DFT results

compound  case  method  smallest bonded Ir–Ir distance [Å]  max. Ir-Ir bond distance [Å]  length of the Ir-C bond to the adsorbed species [Å]
clean (111) surface of iridium  surface Ir atom (bonded to 9 Ir, and to C of the adsorbate; 0.1 Å above the adsorbate-free surface's top heavy atom; one of 3 alike) beside intact adsorbed Pt(MeCp)Me3, adsorbed at an areal density of 0.98/nm²  r2SCAN+rVV10  2.69  2.80  2.15